DFT results

## a Σ13(320) grain boundary in Mo with B in hole 1
r2SCAN (VASP, on a learned potential's structure, coarse mesh) results
segregation energy per point defect: -3.28 eV
grain boundary energy per unit area: 0.434 J m-2